{"formula": "2H-tungsten disulphide", "case": "C_S-N_S associate, 2H, expt. lattice, q = -1, defect point group C_3v", "xc": "HSE", "carbon–nitrogen bond distance in the defect center [angstrom]": 1.611}
{"formula": "α-cristobalite SiO2 (101) with silanol number αOH = 4.9 nm⁻² (single silanols)", "case": "C atom (in C10H26MoN3O; bonded to N and 3 C; one of 2 alike) of the adsorbed product of the step O-Mo(NtBu)2(NMe2)* + H2O → O-Mo(NtBu)(NHtBu)(NMe2)(OH)* (earlier: Mo(NtBu)2(NMe2)2 binds at O-H and loses NMe2 as HNMe2), at a coverage of 0.61/nm²", "xc": "r2SCAN+rVV10", "remark": "the product may have lower forms", "d(C–N) [angstrom]": 1.47, "shortest C–C bond [angstrom]": 1.52, "maximum bond distance r_max(C–C) [angstrom]": 1.53, "height relative to the topmost heavy atom of the surface before adsorption [angstrom]": 3.8}